DFT results

## Bi1 Sb1 Se1 Te2, neutral Se monovacancy (VSe) (next to 1 Bi and 2 Sb) in a sheet, periodic cell with 20 atoms
DFT-PBE results
remark: doubtful
ionization potential: 4.88 eV

## ordered Sn₀.₅Ge₀.₅O₂ (010) (space group P2₁2₁2), 5.1 Å thick
DFT-PBE results
average nearest-neighbor distance ⟨dNN⟩: 1.894 Å
film thickness t from the outermost nuclear positions: 4.302 Å
shortest nearest-neighbor distance: 1.807 Å

## Co2 Si2 Zr1 (space group I4/mmm), neutral antisite Co on the Si sublattice (CoSi), 25-atom cell, chemical potentials of the pure elements
DFT-r2SCAN results
formation enthalpy: 2.44 eV

## In1 O3 Sc1 (100) (space group C2/m), 11.5 Å thick
DFT (LDA) results
calculated band gap Eg: 1.97 eV